DFT results

monoclinic hafnium oxide (space group #14), N–N complex (N_O–N_O), most stable configuration of each charge state / DFT-r2SCAN (remark: not checked against measurements) / trace of the relaxation volume tensor for q = +4, EF at the VBM 6.9 Å3 / relaxation volume in charge state +4 with the Fermi level at the conduction band minimum 10.4 Å3 / linear strain dependence of the formation energy under in-plane biaxial tension on (001), defect charge +4, Fermi level pinned at the valence band edge -86 meV/% / strain derivative of the defect formation energy under uniaxial tension along [100], charge state +4, Fermi level at the VBM 62 meV/%
wurtzite AlN (space group P63mc), C on N's site next to Sc on Al's site, in its lowest form at each charge / DFT-HSE06 (remark: not checked against measurements) / trace of the relaxation volume tensor for q = +3, EF at the VBM 15.0 Å3 / relaxation volume in charge state +3 with the Fermi level at the conduction band minimum 36.0 Å3 / linear strain dependence of the formation energy under in-plane biaxial tension on (001), defect charge +3, Fermi level pinned at the valence band edge -111 meV/% / strain sensitivity of the defect formation energy under [100] uniaxial tensile stress, signed minimum over orientations (q = +3, Fermi level at VBM) -67 meV/% / formation energy change per unit tensile strain under [100] uniaxial stress, highest value over orientations, q = +3, EF at the valence band maximum 8 meV/%
α-alumina (space group #167), C interstitial (C_i), most stable configuration of each charge state / DFT-HSE06 (remark: a doubtful state; not checked against measurements) / trace of the relaxation volume tensor for q = -2, EF at the VBM 15.1 Å3 / relaxation volume in charge state -2 with the Fermi level at the conduction band minimum -1.3 Å3 / linear strain dependence of the formation energy under in-plane biaxial tension on (001), defect charge -2, Fermi level pinned at the valence band edge -651 meV/% / strain sensitivity of the defect formation energy under [100] uniaxial tensile stress, signed minimum over orientations (q = -2, Fermi level at VBM) -253 meV/% / formation energy change per unit tensile strain under [100] uniaxial stress, highest value over orientations, q = -2, EF at the valence band maximum -209 meV/%
beta-gallium oxide, H–Be complex (H_i–Be_Ga), most stable configuration of each charge state / DFT-r2SCAN (remark: not checked against measurements) / relaxation volume of the defect with charge 0 -6.1 Å3 / dE_f/dε for biaxial strain in the (001) plane, tension positive, q = 0 103 meV/% / ∂E_form/∂ε for [100] uniaxial loading with free lateral relaxation, tensile strain positive, charge 0 0 meV/%
cubic Sc2O3 (space group Ia-3), F on O's site next to a vacancy of O, in the lowest form on its migration path / DFT-r2SCAN (remark: a rival form or path lies close; not checked against measurements) / trace of the relaxation volume tensor for q = +1, EF at the VBM 0.8 Å3 / relaxation volume in charge state +1 with the Fermi level at the conduction band minimum 2.2 Å3
4H-silicon carbide (space group #186), P–Mg complex (P_Si–Mg_Si), most stable configuration of each charge state / DFT-r2SCAN (remark: not checked against measurements) / trace of the relaxation volume tensor for q = +1, EF at the VBM 4.8 Å3 / relaxation volume in charge state +1 with the Fermi level at the conduction band minimum 5.1 Å3 / linear strain dependence of the formation energy under in-plane biaxial tension on (001), defect charge +1, Fermi level pinned at the valence band edge -179 meV/% / strain sensitivity of the defect formation energy under [100] uniaxial tensile stress, signed minimum over orientations (q = +1, Fermi level at VBM) -103 meV/% / formation energy change per unit tensile strain under [100] uniaxial stress, highest value over orientations, q = +1, EF at the valence band maximum -42 meV/%
germanium-I, Sb–Al complex (Sb_Ge–Al_Ge), most stable configuration of each charge state / DFT-r2SCAN / relaxation volume of the defect with charge 0 13.7 Å3 / dE_f/dε for biaxial strain in the (001) plane, tension positive, q = 0 -80 meV/% / dE_f/dε for uniaxial stress ∥ [110] (ε > 0 in tension, q = 0, min. over orientations) -41 meV/% / rate of change of the formation energy with uniaxial-stress tensile strain along [110], q = 0, highest value over orientations -37 meV/%
zincblende zinc sulfide, Pb at the Zn position (Pb_Zn), most stable configuration of each charge state / DFT-HSE06 (remark: not checked against measurements) / trace of the relaxation volume tensor for q = +2, EF at the VBM 22.5 Å3 / relaxation volume in charge state +2 with the Fermi level at the conduction band minimum 42.8 Å3 / linear strain dependence of the formation energy under in-plane biaxial tension on (001), defect charge +2, Fermi level pinned at the valence band edge -87 meV/% / strain derivative of the defect formation energy under uniaxial tension along [110], charge state +2, Fermi level at the VBM -44 meV/%
wurtzite BeO (space group P63mc), B on Be's site next to F on O's site, in its lowest form at each charge / DFT-r2SCAN (remark: not checked against measurements) / trace of the relaxation volume tensor for q = -1, EF at the VBM 10.7 Å3 / relaxation volume in charge state -1 with the Fermi level at the conduction band minimum 2.8 Å3 / linear strain dependence of the formation energy under in-plane biaxial tension on (001), defect charge -1, Fermi level pinned at the valence band edge -338 meV/% / strain sensitivity of the defect formation energy under [100] uniaxial tensile stress, signed minimum over orientations (q = -1, Fermi level at VBM) -148 meV/% / formation energy change per unit tensile strain under [100] uniaxial stress, highest value over orientations, q = -1, EF at the valence band maximum -93 meV/%
dinickel silicide (Ni2Si) (space group #62), He interstitial migration, at the highest-energy saddle point for 3D diffusion, He coordinated by 3 Ni and 1 Si / DFT-r2SCAN (remark: rough, from a coarse k-mesh) / trace of the relaxation volume tensor 10.4 Å3
rutile SnO2 (space group P42/mnm), Ta on Sn's site next to a vacancy of Sn, in its lowest form at each charge / DFT-HSE06 (remark: not checked against measurements) / trace of the relaxation volume tensor for q = -3, EF at the VBM 8.0 Å3 / relaxation volume in charge state -3 with the Fermi level at the conduction band minimum -18.4 Å3 / linear strain dependence of the formation energy under in-plane biaxial tension on (001), defect charge -3, Fermi level pinned at the valence band edge -184 meV/% / strain derivative of the defect formation energy under uniaxial tension along [100], charge state -3, Fermi level at the VBM -38 meV/%
niobium (Nb) (space group #229), vacancy–Cr complex (V_Nb–Cr_Nb), at the energy minimum of the migration path / DFT-r2SCAN (remark: the same calculation in PBEsol missed its lab check) / trace of the relaxation volume tensor -12.0 Å3
hexagonal gallium nitride, Mn–Ca complex (Mn_Ga–Ca_Ga), most stable configuration of each charge state / DFT-HSE06 (remark: not checked against measurements) / trace of the relaxation volume tensor for q = -1, EF at the VBM 12.2 Å3 / relaxation volume in charge state -1 with the Fermi level at the conduction band minimum 6.1 Å3 / linear strain dependence of the formation energy under in-plane biaxial tension on (001), defect charge -1, Fermi level pinned at the valence band edge -285 meV/% / strain sensitivity of the defect formation energy under [100] uniaxial tensile stress, signed minimum over orientations (q = -1, Fermi level at VBM) -107 meV/% / formation energy change per unit tensile strain under [100] uniaxial stress, highest value over orientations, q = -1, EF at the valence band maximum -92 meV/%
zincblende SiGe, Fe at the Si position (Fe_Si), chemically ordered alloy, most stable configuration at every charge state / DFT-r2SCAN (remark: not checked against measurements) / trace of the relaxation volume tensor for q = -1, EF at the VBM 2.8 Å3 / relaxation volume in charge state -1 with the Fermi level at the conduction band minimum 5.6 Å3 / linear strain dependence of the formation energy under in-plane biaxial tension on (001), defect charge -1, Fermi level pinned at the valence band edge -19 meV/% / strain derivative of the defect formation energy under uniaxial tension along [110], charge state -1, Fermi level at the VBM -9 meV/%
tantalum (Ta) (space group #229), Sn at a substitutional site (Sn_Ta) / RPBE (remark: the same calculation in PBEsol missed its lab check) / trace of the relaxation volume tensor 3.3 Å3 / dE_f/dε for biaxial strain in the (110) plane, tension positive -38 meV/% / slope of defect formation energy vs. axial tensile strain, uniaxial stress in the [100] direction -9 meV/%
cubic boron nitride, H–Be complex (H_i–Be_B), most stable configuration of each charge state / DFT-r2SCAN (remark: not checked against measurements) / relaxation volume of the defect with charge 0 5.2 Å3 / lowest (most negative or least positive) strain derivative of the formation energy among defect orientations, (001) biaxial tension, q = 0 -223 meV/% / maximum dE_f/dε over defect orientations for biaxial tensile strain in the (001) plane, charge state 0 -159 meV/% / dE_f/dε for uniaxial stress ∥ [110] (ε > 0 in tension, q = 0, min. over orientations) -140 meV/% / rate of change of the formation energy with uniaxial-stress tensile strain along [110], q = 0, highest value over orientations -64 meV/%